Computed values

M06-HF gives La2Y3ScO9 (P3m1, trigonal) a calculated lowest direct bandgap of 12.00 eV.